DFT results

| formula | symmetry | system | theory | remark | result |
|---|---|---|---|---|---|
| carbon | Fd-3m | Si_{C}-V_{C}, charge +1, spin 1/2, about C2h symmetry, nucleus: C with 3 C at 1.52 to 1.54 Å and 1 Si at 1.98 Å, with the most spin, mean of 2 alike | r²SCAN on HSE06 geometries | in a test radical the isotropic part was over 25% off the all-electron value | isotropic ¹³C hyperfine coupling a 70.6 MHz; axial ¹³C hyperfine coupling b (A∥ = a + 2b) 20.8 MHz |
| 4H-silicon carbide | - | Be_{Si}-Ti_{Si}, 4H polytype, charge -1, spin 1/2, on the hexagonal site of Si and the quasi-cubic site of Si, about C1 symmetry, nucleus: C with 4 Si at 1.89 to 1.90 Å, 2.96 Å from the atom with the most spin | PBEsol on HSE06 geometries | - | isotropic ¹³C hyperfine coupling a 7.79 MHz; axial ¹³C hyperfine coupling b (A∥ = a + 2b) 6.60 MHz; net spin on the atom (in its Voronoi cell) 0.059 electrons |